DFT results

* BaAg2SiS2Te2 in C2: r2SCAN-L calculated minimum direct band gap 1.023 eV
* Ba2SnBi2(1 0 0) surface in P4/mbm, 12.6 Å film: DFT-r2SCAN (remark: doubtful) near-Fermi-level density of states (DOS, window half-width ≈ 0.2 eV) 0.294 states/eV per atom
* ordered InP0.5As0.5(1 1 0) surface in Pmn21, 8.2 Å film: rev-vdW-DF2 ionization potential (IP) 4.99 eV
* RhCo in P-3m1, (10-10) surface, 4.5 Å film: DFT-PBEsol near-Fermi-level density of states (DOS, window half-width ≈ 0.2 eV) 1.430 states/eV per atom, spin polarization near EF -24.34 %, maximum site-projected spin moment 1.911 μ_B
* CdSiAsP in I212121: AM05 calculated largest gap near EF 1.163 eV, calculated energy of the lowest unoccupied state relative to the highest occupied state 1.163 eV
* SrRuP(1 0 0) surface in P4/nmm, 8.0 Å film: DFT-HSE06 near-Fermi-level density of states (DOS, window half-width ≈ 0.2 eV) 0.541 states/eV per atom
* ordered In0.5Al0.5As0.25Sb0.75(0 1 0) surface in P1, 4.4 Å film: DFT-HSE06 electron affinity χ 3.48 eV
* Fr2CuF6 in Fm-3m: MS0 near-Fermi-level density of states (DOS, window half-width ≈ 0.4 eV) 0.311 states/eV per atom, spin polarization near EF 99.97 %, maximum site-projected spin moment 0.631 μ_B
* PdAu8, (110) film, about 12 Å thick ({100} on the underlying cubic axes): DFT-PBEsol electron work function 5.26 eV
* Pd10CdNi in C2/m: DFT-PBEsol bulk modulus 190 GPa
* HfPtSi in Pnma, Sb(Si) center, 1 in 8: DFT-HSE06 calculated energy of the lowest unoccupied state relative to the highest occupied state 0.000 eV
* Cu2SnTe3 in Cm, Li(Sn) center, 1 in 5: DFT-PBEsol near-Fermi-level density of states (DOS, window half-width ≈ 0.4 eV) 0.339 states/eV per atom
* ordered Mg0.5Zn0.5Ni2 in F-43m, Ni(Zn)^× center, 24-atom cell, from the pure elements: DFT-HSE06 (remark: doubtful: it includes the strain energy of another functional's geometry) E_f 0.93 eV
* SnGe5SSe5 in Pm, neutral S-on-Ge antisite (site 3 of 5), 24-atom cell: DFT-r2SCAN calculated energy of the lowest unoccupied state relative to the highest occupied state 0.000 eV
* W3Mo3Ru7 in R3m: optPBE-vdW near-Fermi-level density of states (DOS, window half-width ≈ 0.4 eV) 1.030 states/eV per atom
* BeO in P63/m: PBEsol+SOC calculated largest gap near EF 6.478 eV, calculated energy of the lowest unoccupied state relative to the highest occupied state 6.478 eV [expt.: BeO (wurtzite, P63mc): band gap = 10.59 eV]